{"compound": "the aqueous cleavage of the Ge-O bond of Ge(OH)3-OGe(OH)3 (a cluster model of GeO2) by water", "system": "1 further explicit water, in pure water, associative path", "method": "PBE0-D3(BJ)/SMD//B3LYP-D4", "remark": "this method missed its lab check", "ΔG‡ at 25 °C (maximum rise in G from the reactants or any prior minimum) [kJ mol⁻¹]": 68.4, "log₁₀(k_TST/s⁻¹) per bond (pure H₂O, 25 °C)": 0.8}
{"compound": "Sn–O bond cleavage in Sn(OH)-OSnOH (a cluster model of SnO) by H2O2 in aqueous solution with the reagent's O–O bond left intact", "system": "3 further explicit waters, etchant at 1 mol/L, a path on which the metal first binds the new group", "method": "PBE0-D3(BJ)/SMD//B3LYP-D4", "remark": "this method missed its lab check; the metal has fewer neighbors than in many solids, so may react far more easily than its film; the metal may hold too few waters; ωB97M-V's barriers on metals are below measured ones; forms with a further bridge, which can be much lower, were left out", "ΔG‡ at 25 °C (maximum rise in G from the reactants or any prior minimum) [kJ mol⁻¹]": 37.0, "lg(k/s⁻¹) per bond from Eyring theory at 25 °C and c(etchant) = 1 mol/L": 6.3}
{"compound": "acidic Ga–N hydrolysis (cluster: GaCl2(H2O)-NHGa(OH)2(H2O), model for: GaN, etchant: aq. H3O⁺)", "system": "3 further explicit waters, etchant at 1 mol/L, hydrolysis", "method": "LC-ωPBE-D3(BJ)/SMD//B3LYP-D4", "remark": "this method missed its lab check; the metal has fewer neighbors than in many solids, so may react far more easily than its film; the metal may hold too few waters; ωB97M-V's barriers on metals are below measured ones; forms with a further bridge, which can be much lower, were left out", "ΔG‡ at 25 °C (maximum rise in G from the reactants or any prior minimum) [kJ mol⁻¹]": 77.5, "lg(k/s⁻¹) per bond from Eyring theory at 25 °C and c(etchant) = 1 mol/L": -0.8}
{"compound": "aqueous cleavage of the Zn-O bond of Zn(OH)(H2O)2-OSn(OH)3 (a cluster model of an oxide of In, Ga, Zn or Sn, such as IGZO or ITO) by H2O2 (keeping its O-O bond)", "system": "3 further explicit waters, etchant at 1 mol/L, a path on which the metal first binds the new group", "method": "PBE0-D3(BJ)/SMD//B3LYP-D4", "remark": "this method missed its lab check; the metal has fewer neighbors than in many solids, so may react far more easily than its film; the metal may hold too few waters; ωB97M-V's barriers on metals are below measured ones; forms with a further bridge, which can be much lower, were left out", "ΔG‡ at 25 °C (maximum rise in G from the reactants or any prior minimum) [kJ mol⁻¹]": 43.8, "lg(k/s⁻¹) per bond from Eyring theory at 25 °C and c(etchant) = 1 mol/L": 5.1}
{"compound": "aqueous hydrolysis of the silicon–nitrogen bond by H2O in silicon nitride modeled as the Si(NH2)3-NH2 cluster", "system": "4 further explicit waters, in pure water, an alternative to the lowest path found, associative path", "method": "PBE0-D3(BJ)/SMD//B3LYP-D4", "remark": "this method missed its lab check; ωB97M-V's Si-N barriers are far below those from measured etch rates", "ΔG‡ at 25 °C (maximum rise in G from the reactants or any prior minimum) [kJ mol⁻¹]": 70.8}
{"compound": "Al–As bond cleavage in AlCl2(H2O)-AsH2 (a cluster model of AlAs) by HF in aqueous solution", "system": "3 further explicit waters, etchant at 1 mol/L, direct path with no adduct", "method": "LC-ωPBE-D3(BJ)/SMD//B3LYP-D4", "remark": "this method missed its lab check; the metal has fewer neighbors than in many solids, so may react far more easily than its film; the metal may hold too few waters; ωB97M-V's barriers on metals are below measured ones", "ΔG‡ at 25 °C (maximum rise in G from the reactants or any prior minimum) [kJ mol⁻¹]": 64.5, "lg(k/s⁻¹) per bond from Eyring theory at 25 °C and c(etchant) = 1 mol/L": 1.5}
{"compound": "breaking of the germanium–silicon bond of GeH(SiH3)(OH)-SiH3, a cluster mimicking SiGe, by the F⁻ anion with the NH4⁺ cation in water", "system": "3 further explicit waters, etchant at 1 mol/L, its parts already together, an alternative to the lowest path found, direct path with no adduct", "method": "LC-ωPBE-D3(BJ)/SMD//B3LYP-D4", "remark": "this method missed its lab check; ωB97M-V's barriers for Ge and SiGe are far above those from measured etch rates", "ΔG‡ at 25 °C (maximum rise in G from the reactants or any prior minimum) [kJ mol⁻¹]": 155.8}
{"compound": "Si–Si bond cleavage by HF in water at the (100)-like SiH2-Si edge site of the H-terminated Si10 cage cluster", "system": "3 further explicit waters, etchant at 1 mol/L, associative path", "method": "LC-ωPBE-D3(BJ)/SMD//B3LYP-D4", "remark": "this method missed its lab check; rough, as its top isn't a saddle", "ΔG‡ at 25 °C (maximum rise in G from the reactants or any prior minimum) [kJ mol⁻¹]": 108.0, "lg(k/s⁻¹) per bond from Eyring theory at 25 °C and c(etchant) = 1 mol/L": -6.1}
{"compound": "aqueous cleavage of the Si-O bond of Si(OSiH3)(OH)2-OH (a cluster model of SiO2) by OH⁻", "system": "3 further explicit waters, etchant at 1 mol/L, associative path", "method": "DLPNO-CCSD(T)/CBS//B3LYP-D4 plus ωB97M-V/SMD solvation", "remark": "this method missed its lab check", "ΔG‡ at 25 °C (maximum rise in G from the reactants or any prior minimum) [kJ mol⁻¹]": 56.7, "lg(k/s⁻¹) per bond from Eyring theory at 25 °C and c(etchant) = 1 mol/L": 2.9}
{"compound": "the aqueous cleavage of the Si-O bond of Si(CH3)(OH)2-OSiH3 (a cluster model of a low-k organosilicate) by water", "system": "no further explicit waters, etchant at 1 mol/L, an alternative to the lowest path found, direct path with no adduct", "method": "ωB97M-V/SMD//B3LYP-D4", "remark": "this method missed its lab check", "ΔG‡ at 25 °C (maximum rise in G from the reactants or any prior minimum) [kJ mol⁻¹]": 150.8}
{"compound": "SiH3-SiH3 + NH3 reaction in water (Si–Si cleavage, cluster model of Si)", "system": "3 further explicit waters, etchant at 1 mol/L, an alternative to the lowest path found, direct path with no adduct", "method": "ωB97M-V/SMD//B3LYP-D4", "remark": "this method missed its lab check; rough, as a constrained structure stands in for a saddle", "ΔG‡ at 25 °C (maximum rise in G from the reactants or any prior minimum) [kJ mol⁻¹]": 143.9}
{"compound": "reaction SiH(SiH3)2-SiH3 + HF (Si-Si cleavage, aqueous, Si cluster model)", "system": "6 further explicit waters, etchant at 1 mol/L, an alternative to the lowest path found, associative path", "method": "ωB97M-V/C-PCM//B3LYP-D4", "remark": "this method missed its lab check", "ΔG‡ at 25 °C (maximum rise in G from the reactants or any prior minimum) [kJ mol⁻¹]": 129.0}
{"compound": "reaction of the HF2⁻ anion with TiF3–OTi(OH)3 (model compound for TiO2) that cleaves the Ti–O linkage in water", "system": "3 further explicit waters, etchant at 1 mol/L, an alternative to the lowest path found, a path on which the metal first binds the new group", "method": "LC-ωPBE-D3(BJ)/SMD//B3LYP-D4", "remark": "this method missed its lab check; the metal has fewer neighbors than in many solids, so may react far more easily than its film; the metal may hold too few waters; ωB97M-V's barriers on metals are below measured ones; forms with a further bridge, which can be much lower, were left out", "ΔG‡ at 25 °C (maximum rise in G from the reactants or any prior minimum) [kJ mol⁻¹]": 68.1}
{"compound": "reaction in which Br2 in water oxidizes the indium–arsenic bond of the InAs model cluster InCl2(H2O)-AsH2", "system": "3 further explicit waters, etchant at 1 mol/L, an alternative to the lowest path found, multistep oxidation", "method": "PBE0-D3(BJ)/SMD//B3LYP-D4", "remark": "this method missed its lab check; rough, as a constrained structure stands in for a saddle; the metal has fewer neighbors than in many solids, so may react far more easily than its film; the metal may hold too few waters; ωB97M-V's barriers on metals are below measured ones", "ΔG‡ at 25 °C (maximum rise in G from the reactants or any prior minimum) [kJ mol⁻¹]": 10.1}
{"compound": "Ga–O bond cleavage in GaCl2(H2O)-OGa(OH)2(H2O) (a cluster model of Ga2O3) by H3PO4 in aqueous solution", "system": "3 further explicit waters, etchant at 1 mol/L, a path on which the metal first binds the new group", "method": "ωB97M-V/C-PCM//B3LYP-D4", "remark": "this method missed its lab check; a structure keeps a stray imaginary mode; the metal has fewer neighbors than in many solids, so may react far more easily than its film; the metal may hold too few waters; ωB97M-V's barriers on metals are below measured ones; forms with a further bridge, which can be much lower, were left out", "ΔG‡ at 25 °C (maximum rise in G from the reactants or any prior minimum) [kJ mol⁻¹]": 30.8, "lg(k/s⁻¹) per bond from Eyring theory at 25 °C and c(etchant) = 1 mol/L": 7.4}
{"compound": "aqueous-phase reaction of F⁻ with SiH(SiH3)2-SiH3 (Si cluster model) that breaks the Si-Si bond", "system": "3 further explicit waters, etchant at 1 mol/L, associative path", "method": "DLPNO-CCSD(T)/CBS//B3LYP-D4 plus ωB97M-V/SMD solvation", "remark": "this method missed its lab check", "ΔG‡ at 25 °C (maximum rise in G from the reactants or any prior minimum) [kJ mol⁻¹]": 126.1, "lg(k/s⁻¹) per bond from Eyring theory at 25 °C and c(etchant) = 1 mol/L": -9.3}
{"compound": "In–N bond cleavage in In(OH)F(H2O)-NHIn(OH)2(H2O) (a cluster model of InN) by H3PO4 in aqueous solution", "system": "3 further explicit waters, etchant at 1 mol/L, an alternative to the lowest path found, a path on which the metal first binds the new group", "method": "ωB97M-V/SMD//B3LYP-D4", "remark": "this method missed its lab check; the metal has fewer neighbors than in many solids, so may react far more easily than its film; the metal may hold too few waters; ωB97M-V's barriers on metals are below measured ones; forms with a further bridge, which can be much lower, were left out", "ΔG‡ at 25 °C (maximum rise in G from the reactants or any prior minimum) [kJ mol⁻¹]": 77.8}
{"compound": "aqueous cleavage of the Si-O bond of Si(OSiH3)2(CH3)-OSiH3 (a cluster model of a low-k organosilicate) by water (helped by acetic acid)", "system": "3 further explicit waters, etchant at 1 mol/L, associative path", "method": "r²SCAN-D4/SMD//B3LYP-D4", "remark": "this method missed its lab check", "ΔG‡ at 25 °C (maximum rise in G from the reactants or any prior minimum) [kJ mol⁻¹]": 84.1, "lg(k/s⁻¹) per bond from Eyring theory at 25 °C and c(etchant) = 1 mol/L": -1.9}
{"compound": "the aqueous cleavage of the Ti-O bond of Ti(OH)3-OSi(OH)3 (a cluster model of a silicate of Ti) by OH⁻", "system": "3 further explicit waters, etchant at 1 mol/L, hydrolysis", "method": "ωB97M-V/SMD//B3LYP-D4", "remark": "this method missed its lab check; the vibrations don't confirm a saddle; the metal has fewer neighbors than in many solids, so may react far more easily than its film; the metal may hold too few waters; ωB97M-V's barriers on metals are below measured ones; forms with a further bridge, which can be much lower, were left out", "ΔG‡ at 25 °C (maximum rise in G from the reactants or any prior minimum) [kJ mol⁻¹]": 35.1, "lg(k/s⁻¹) per bond from Eyring theory at 25 °C and c(etchant) = 1 mol/L": 6.6}
{"compound": "reaction of the OH⁻ anion with MoO2(OH)–OMoO2OH (model compound for MoO3) that cleaves the Mo–O linkage in water", "system": "3 further explicit waters, etchant at 1 mol/L, hydrolysis", "method": "ωB97M-V/SMD//B3LYP-D4", "remark": "this method missed its lab check; the metal has fewer neighbors than in many solids, so may react far more easily than its film; the metal may hold too few waters; ωB97M-V's barriers on metals are below measured ones; forms with a further bridge, which can be much lower, were left out", "ΔG‡ at 25 °C (maximum rise in G from the reactants or any prior minimum) [kJ mol⁻¹]": 29.8, "lg(k/s⁻¹) per bond from Eyring theory at 25 °C and c(etchant) = 1 mol/L": 7.6}
{"compound": "Si–O bond cleavage in SiF3-OSi(OH)3 (a cluster model of SiO2) by H3PO4 in aqueous solution", "system": "6 further explicit waters, etchant at 1 mol/L, associative path", "method": "ωB97M-V/C-PCM//B3LYP-D4", "remark": "this method missed its lab check; a lower path may exist", "ΔG‡ at 25 °C (maximum rise in G from the reactants or any prior minimum) [kJ mol⁻¹]": 53.9, "lg(k/s⁻¹) per bond from Eyring theory at 25 °C and c(etchant) = 1 mol/L": 3.3}
{"compound": "Si–N bond-breaking reaction between HF2⁻ and a cluster mimicking silicon nitride (Si(NH2)2(OH)-NHSiH3) under aqueous conditions", "system": "4 further explicit waters, etchant at 1 mol/L, associative path", "method": "LC-ωPBE-D3(BJ)/SMD//B3LYP-D4", "remark": "this method missed its lab check; probably overstates the barrier, as another protonated group would leave first; ωB97M-V's Si-N barriers are far below those from measured etch rates", "ΔG‡ at 25 °C (maximum rise in G from the reactants or any prior minimum) [kJ mol⁻¹]": 66.2, "lg(k/s⁻¹) per bond from Eyring theory at 25 °C and c(etchant) = 1 mol/L": 1.2}
{"compound": "Sc–N bond cleavage in Sc(OH)F(H2O)-NHSc(OH)2(H2O) (a cluster model of ScN) by H3PO4 in aqueous solution", "system": "3 further explicit waters, etchant at 1 mol/L, an alternative to the lowest path found, a path on which the metal first binds the new group", "method": "ωB97M-V/C-PCM//B3LYP-D4", "remark": "this method missed its lab check; the metal has fewer neighbors than in many solids, so may react far more easily than its film; the metal may hold too few waters; ωB97M-V's barriers on metals are below measured ones; forms with a further bridge, which can be much lower, were left out", "ΔG‡ at 25 °C (maximum rise in G from the reactants or any prior minimum) [kJ mol⁻¹]": 72.1}
{"compound": "the aqueous cleavage of the Sn-O bond of Sn(OH)3-OGa(OH)2(H2O) (a cluster model of an oxide of In, Ga, Zn or Sn, such as IGZO or ITO) by water", "system": "3 further explicit waters, in pure water, hydrolysis", "method": "ωB97M-V/C-PCM//B3LYP-D4", "remark": "this method missed its lab check; the metal has fewer neighbors than in many solids, so may react far more easily than its film; the metal may hold too few waters; ωB97M-V's barriers on metals are below measured ones; forms with a further bridge, which can be much lower, were left out", "ΔG‡ at 25 °C (maximum rise in G from the reactants or any prior minimum) [kJ mol⁻¹]": 51.8, "log₁₀(k_TST/s⁻¹) per bond (pure H₂O, 25 °C)": 3.7}
{"compound": "acidic Ge–O hydrolysis (cluster: Ge(OH)3-OGe(OH)3, model for: GeO2, etchant: aq. H3O⁺)", "system": "no further explicit waters, etchant at 1 mol/L, associative path", "method": "r²SCAN-D4/SMD//B3LYP-D4", "remark": "this method missed its lab check; with so few waters the barrier may be far off", "ΔG‡ at 25 °C (maximum rise in G from the reactants or any prior minimum) [kJ mol⁻¹]": 62.6, "lg(k/s⁻¹) per bond from Eyring theory at 25 °C and c(etchant) = 1 mol/L": 1.8}
{"compound": "aqueous oxidation of the Si-Si bond of SiH(OSiH3)2-SiH3 (a cluster model of silicon's native oxide) by H2SO5", "system": "3 further explicit waters, etchant at 1 mol/L, its parts already together, an alternative to the lowest path found, multistep oxidation", "method": "ωB97M-V/C-PCM//B3LYP-D4", "remark": "this method missed its lab check", "ΔG‡ at 25 °C (maximum rise in G from the reactants or any prior minimum) [kJ mol⁻¹]": 103.4}
{"compound": "aqueous H2O2 oxidation, with HF participating, of the Ge–Si bond in a cluster mimicking SiGe (GeH(OH)2-SiH3)", "system": "3 further explicit waters, etchant at 1 mol/L, its parts already together, multistep oxidation", "method": "LC-ωPBE-D3(BJ)/SMD//B3LYP-D4", "remark": "this method missed its lab check; B3LYP-D4 and ωB97M-V disagree, so the saddle may be misplaced; ωB97M-V's barriers for Ge and SiGe are far above those from measured etch rates", "ΔG‡ at 25 °C (maximum rise in G from the reactants or any prior minimum) [kJ mol⁻¹]": 114.1, "log10 k (Eyring, per bond, k in s⁻¹, 25 °C, 1 M preassociated etchant)": -7.2}
{"compound": "acidic Si–N hydrolysis (cluster: SiF3-NHSi(CH3)3, model for: SiCN, etchant: aq. H3O⁺)", "system": "3 further explicit waters, etchant at 1 mol/L, associative path", "method": "PBE0-D3(BJ)/SMD//B3LYP-D4", "remark": "this method missed its lab check; probably too high, as the hydronium must stay beside the bond; ωB97M-V's Si-N barriers are far below those from measured etch rates", "ΔG‡ at 25 °C (maximum rise in G from the reactants or any prior on- or off-path minimum) [kJ mol⁻¹]": 52.0, "lg(k/s⁻¹) per bond from Eyring theory at 25 °C and c(etchant) = 1 mol/L": 3.7}
{"compound": "attack of HF2⁻ on Si(OH)3-OGa(OH)2(H2O) (a cluster representing gallium silicate) that breaks the Si–O bond in water", "system": "3 further explicit waters, etchant at 1 mol/L, associative path", "method": "ωB97M-V/SMD//B3LYP-D4", "remark": "this method missed its lab check; the metal has fewer neighbors than in many solids, so may react far more easily than its film; the metal may hold too few waters; forms with a further bridge, which can be much lower, were left out", "ΔG‡ at 25 °C (maximum rise in G from the reactants or any prior minimum) [kJ mol⁻¹]": 44.4, "lg(k/s⁻¹) per bond from Eyring theory at 25 °C and c(etchant) = 1 mol/L": 5.0}
{"compound": "the aqueous cleavage of the Ti-O bond of Ti(OH)3-OTi(OH)3 (a cluster model of TiO2) by OH⁻", "system": "6 further explicit waters, etchant at 1 mol/L, hydrolysis", "method": "r²SCAN-D4/SMD//B3LYP-D4", "remark": "this method missed its lab check; the metal has fewer neighbors than in many solids, so may react far more easily than its film; the metal may hold too few waters; ωB97M-V's barriers on metals are below measured ones; forms with a further bridge, which can be much lower, were left out", "ΔG‡ at 25 °C (maximum rise in G from the reactants or any prior minimum) [kJ mol⁻¹]": 38.4, "lg(k/s⁻¹) per bond from Eyring theory at 25 °C and c(etchant) = 1 mol/L": 6.1}
{"compound": "aqueous cleavage of the Si-O bond of Si(OH)F2-OH by F⁻ with NH4⁺", "system": "3 further explicit waters, etchant at 1 mol/L, its parts already together, an alternative to the lowest path found, associative path", "method": "ωB97M-V/C-PCM//B3LYP-D4", "remark": "this method missed its lab check", "ΔG‡ at 25 °C (maximum rise in G from the reactants or any prior minimum) [kJ mol⁻¹]": 62.5}
{"compound": "aqueous cleavage of the Si-O bond of Si(OH)2-O in the ring Si(OH)2O(SiH2O)3 (a cluster model of SiO2) by HF with HCl", "system": "3 further explicit waters, etchant at 1 mol/L, its parts already together, associative path", "method": "LC-ωPBE-D3(BJ)/SMD//B3LYP-D4", "remark": "this method missed its lab check", "ΔG‡ at 25 °C (maximum rise in G from the reactants or any prior minimum) [kJ mol⁻¹]": 58.4, "log10 k (Eyring, per bond, k in s⁻¹, 25 °C, 1 M preassociated etchant)": 2.6}